First-principles data

r²SCAN run on substitutional P on the Si site with added H near the SiO₂/Si(001) interface, at a depth of 3.7 Å in the Si from interface 1 (remark: one site in one model; shallow levels aren't counted; its depth differs with its charge) finished: equilibrium trap charge state with EF at Ev of Si = 1 e, charge state of lowest formation energy at the Si conduction band minimum = 0.00 e
HISS run on N vacancy with added 2 H near the interface of Si3N4 on Si(001), at a depth of 0.1 Å in the Si from interface 1 (remark: one site in one model; shallow levels aren't counted) finished: equilibrium trap charge state with EF at Ev of Si = 1 e, charge state of lowest formation energy at the Si conduction band minimum = 0.00 e